DFT results

Hf3CO4 (space group Pnma) | r²SCAN | r2SCAN high-frequency relative permittivity: 8.28
Ca6In2O (space group Fm-3m) | r²SCAN | elongation of the crystal's equilibrium form: 1 | equilibrium crystal shape (ECS) flatness: 1 | weighted surface energy γ̄ (Wulff shape): 0.71 J/m2 | formation energy at a particle size of 5 nm: -0.859 eV atom⁻¹ | Wulff shape sphericity Ψ: 0.98
Ti9Si12Se2S (space group F222) | r²SCAN | average volume per atom: 15.0 Å³ per atom
Sr4Fe4O11 (space group Cmmm), O self-interstitial (O_i) | r2SCAN+U | change in cell volume induced by one extra oxygen atom: -1.4 Å³ | difference in total cell magnetic moment (with minus without one interstitial O atom): 0.10 μB | magnitude of the volume change on inserting one O atom: 1.4 Å³
KLa16Au24Al7 (space group Cm) | r²SCAN | mass density: 10.15 g/cc | cohesive energy: 4.38 eV atom⁻¹ | density of states at the Fermi energy: 0.611 per eV per atom
Mg2CdS3 (space group Cmc21) | HSE06 | computed energy gap: 3.75 eV
CsBa6HfRu4O18 (space group P-3m1) | r2SCAN+rVV10 | mass density: 6.36 g/cc | decomposition energy (negative if stable): 12 meV per atom | cohesive energy: 5.68 eV atom⁻¹ | density of states at the Fermi energy: 0.12 per eV per atom
Ba13LaAcSn13O42 (space group P1) | B3LYP | average volume per atom: 14.9 Å³ per atom
BiTa8Nb7O40 (space group Cm) | r2SCANh | average volume per atom: 17.9 Å³ per atom
maximum microcline (KAlSi3O8) | PBEsol | formation energy: -2.86 eV atom⁻¹ [expt.: formation enthalpy -3968.1 kJ/mol (microcline, 298 K)]
NaZr6N3S6 (space group P-31m) | r²SCAN | net spin moment: 0.00 μ_B/atom
BiCdZnO2(PO4) (space group Pnma) | r²SCAN | net spin moment: 0.00 μ_B/atom
NH4Rb4Mn2Cl9 (space group I-4m2) | HSE06 | computed energy gap: 5.21 eV
Li2Ba2AgAsTe2 (space group P3m1), (01-11) surface | r2SCAN+rVV10 | surface energy σ: 0.52 J/m2
CsTi5O8 (space group Pm) | r²SCAN (remark: the magnetic order is undecided) | net spin moment: 0.07 μ_B/atom
Ti2MoAu2 (space group I4/mmm) | r²SCAN | shear modulus: 43 GPa | Young's modulus E: 119 GPa